Computed values

crystal; system; theory; remark; mean electronic dielectric constant
P21/c HfO2 with N and H substituting for 3.12% and 3.12% of the anions respectively; Hf32O60N2H2 cell at its equilibrium lattice parameters; r2SCAN meta-GGA; not checked against measurements; 4.65